- amorphous InGaZnO4 of low density (5.53 g/cm³), O atom (bonded to 2 In and 1 Zn; 2.88 Å from the defect) at an O vacancy holding one H (charge -1; as H on metal; the missing O was bonded to 1 Ga and 3 Zn; nearest metals Zn at 2.0 Å, Ga at 2.2 Å, Zn at 2.5 Å, Zn at 2.5 Å and Zn at 2.7 Å): r2SCAN meta-GGA (remark: not checked against measurements; a learned potential made the glass; it may ionize in a larger cell; metals trap two of the electrons, and in HSE06 such forms are almost never as stable as charge +1; without the cell's charged background, about 0.2 eV higher per unit of positive charge; with the core hole its sign may differ) initial-state oxygen 1s core-electron binding energy minus its mean value in the film without defects -0.28 eV, ΔEB(O 1s, initial state) with respect to the same site in the defect-free cell 0.00 eV